First-principles data

| Crystal | Symmetry | System | Method | Remark | E<sub>f</sub> [eV] |
|---|---|---|---|---|---|
| Pd<sub>5</sub>ScTe | P4/mmm | neutral interstitial carbon, vs. pure elements, 28 atoms/cell | HSE | doubtful: it includes the strain energy of another functional's geometry | 3.27 |
| SnGe2N4 | Fd-3m | neutral Sn vacancy, 28-atom cell, from the pure elements | r²SCAN | - | 7.64 |
| GaNi<sub>5</sub>Se<sub>2</sub> | - | neutral selenium-on-gallium antisite defect in a sheet, vs. pure elements, 32 atoms/cell | r2SCAN+rVV10 | doubtful: it includes the strain energy of another functional's geometry | 2.08 |
| HfS<sub>2</sub>TaTe<sub>2</sub> | P3m1 | neutral tantalum self-interstitial, vs. pure elements, 24 atoms/cell | vdW-DF-C09 | doubtful: it includes the strain energy of another functional's geometry | 0.43 |
| WPt5 | R32 | neutral Pt vacancy (next to 10 Pt and 2 W), 24-atom cell, W-rich | PET-OMat-S (machine-learned potential) | - | 0.89 |
| Zn6S2Se3Te | P-4m2 | neutral Zn vacancy (site 3 of 3), 24-atom cell, from the pure elements | HSE | doubtful: it includes the strain energy of another functional's geometry | 4.58 |
| W3GeSi5 | Fmm2 | neutral Ge-on-W antisite (next to 3 Ge and 7 Si), 27-atom cell, from the pure elements | AM05 | doubtful: it includes the strain energy of another functional's geometry | 4.53 |
| CsGdS<sub>2</sub> | P6<sub>3</sub>/mmc | neutral vacant cesium site, vs. pure elements, 32 atoms/cell | SevenNet-0 (machine-learned potential) | - | 2.08 |
| TiTa2VSi8 | C2 | neutral Si vacancy (next to 2 Si, 2 Ti and 2 V), 36-atom cell, from the pure elements | WC | doubtful: it includes the strain energy of another functional's geometry | -0.43 |
| Al<sub>5</sub>Sb<sub>3</sub>Te<sub>3</sub> | Pmm2 | neutral vacant aluminum site (next to 4 Sb), vs. pure elements, 44 atoms/cell | HSE | doubtful: it includes the strain energy of another functional's geometry | 3.66 |
| Ga<sub>5</sub>Rh<sub>2</sub> | P-1 | neutral interstitial boron, Ga-rich case, periodic cell with 28 atoms | HSE | doubtful: it includes the strain energy of another functional's geometry | 2.24 |
| VPd9Zn2 | P4/mmm | neutral V vacancy, 48-atom cell, from the pure elements | r2SCAN+SOC | doubtful: it includes the strain energy of another functional's geometry | 2.45 |
| Au<sub>8</sub>In | C2/m | neutral vacant gold site (site 2 of 3), In-rich case, periodic cell with 27 atoms | GAM | doubtful: it includes the strain energy of another functional's geometry | 0.17 |
| AgF<sub>6</sub>KZr | P312 | neutral silver self-interstitial, vs. pure elements, 27 atoms/cell | MACE-MPA-0+D3(BJ) (machine-learned potential) | - | 1.84 |
| CoCu<sub>4</sub>Ni<sub>3</sub> | P-4m2 | neutral cobalt-on-nickel antisite defect (next to 8 Cu and 4 Ni), vs. pure elements, 32 atoms/cell | GGA-PBEsol | - | 0.37 |
| CNTi<sub>2</sub> | P3m1 | neutral vacant titanium site (site 5 of 6), vs. pure elements, 48 atoms/cell | GGA-PBEsol | - | 5.98 |
| P<sub>4</sub>Ru<sub>6</sub>Sc | P-6m2 | neutral ruthenium-on-phosphorus antisite defect (6-fold site), vs. pure elements, 33 atoms/cell | MACE-MPA-0 (machine-learned potential) | - | 3.09 |
| C<sub>4</sub>MoSiTi<sub>2</sub> | P3m1 | neutral vacant titanium site (site 2 of 4), vs. pure elements, 48 atoms/cell | PET-OMAD-S (machine-learned potential) | doubtful: the cell isn't fully relaxed | 6.54 |
| Au<sub>4</sub>Ga<sub>3</sub>La<sub>2</sub>Sb | P-4m2 | neutral gallium-on-lanthanum antisite defect, vs. pure elements, 30 atoms/cell | r2SCAN+SOC | doubtful: it includes the strain energy of another functional's geometry | 4.00 |
| CNS<sub>2</sub>Y<sub>4</sub> | P-3m1 | neutral sulfur-on-nitrogen antisite defect, vs. pure elements, 32 atoms/cell | r²SCAN | doubtful | -0.09 |
| IrMoTiZr | F-43m | neutral molybdenum-on-iridium antisite defect, vs. pure elements, 32 atoms/cell | MS-B86bl | doubtful: it includes the strain energy of another functional's geometry | 2.34 |
| CaIn<sub>6</sub>Sc | P4/mmm | neutral vacant scandium site, vs. pure elements, 32 atoms/cell | PET-OMat-S (machine-learned potential) | - | 1.32 |
| FeGe<sub>3</sub>Mn<sub>2</sub> | Cmmm | neutral vacant germanium site (site 1 of 2), vs. pure elements, 36 atoms/cell | GGA-PBEsol | - | 3.49 |
| TeZn | P-3m1 | neutral interstitial hydrogen, Zn-rich case, periodic cell with 36 atoms | r2SCAN+D3(BJ) | doubtful | 1.90 |
| Cd<sub>6</sub>S<sub>2</sub>Se<sub>3</sub>Te | Pm | neutral cadmium self-interstitial, vs. pure elements, 24 atoms/cell | SCAN | doubtful: it includes the strain energy of another functional's geometry | 2.48 |
| IrRuSi<sub>2</sub>Y | I-4m2 | neutral vacant yttrium site, vs. pure elements, 25 atoms/cell | r²SCAN | - | 4.98 |
| IrLi<sub>3</sub>O<sub>4</sub> | P-1 | neutral vacant oxygen site (next to 1 Ir and 5 Li), vs. pure elements, 32 atoms/cell | GGA-PBEsol | - | 3.29 |
| Ge3Si | P-1 | neutral Ge vacancy (site 2 of 6), 32-atom cell, Si-rich | r²SCAN | doubtful | 2.64 |
| AuCuPt<sub>4</sub> | P4/mmm | neutral gold-on-platinum antisite defect (next to 4 Cu and 8 Pt), vs. pure elements, 24 atoms/cell | r2SCAN+SOC | doubtful: it includes the strain energy of another functional's geometry | 0.14 |
| Ta2CN | P-6m2 | neutral B interstitial, 32-atom cell, from the pure elements | revTPSS | doubtful: it includes the strain energy of another functional's geometry | -1.90 |
| CsCrTe2 | R3m | neutral Te vacancy (site 1 of 2), 28-atom cell, from the pure elements | MACE-MPA-0 (machine-learned potential) | - | 1.84 |
| LaPtInGa2 | P4/nmm | neutral La vacancy, 30-atom cell, from the pure elements | GGA-PBEsol | - | 4.22 |